Formula  Symmetry  Case  Method  Result
Cr₁₈Si₅O₃₃(CH₃)₅(BO₃)  R3, no. 146  -  r2SCAN+U+rVV10  bulk modulus 39 GPa
Ni₁₆Si₇PoO₃₂  P4̄3m, no. 215  -  r2SCAN+U  magnetic moment 0.00 μB/atom
ruthenium tantalum oxide RuTaO₄  I4₁md, no. 109  -  r2SCAN  bulk modulus 253 GPa
HgZn3TeSe3  R3m  -  r2SCAN+rVV10  formation energy -0.59 eV/atom
BaGeF6  R-3m  -  r2SCAN  bulk modulus 60 GPa
LaTi3NbN5  Pmmn  (106) surface  r2SCAN  work function 2.91 eV
Na2MoO4  Fddd  -  r2SCAN  magnetic moment 0.00 μB/atom
MgCd4O5  R-3m  -  r2SCAN+rVV10  volume 12.2 Å³/atom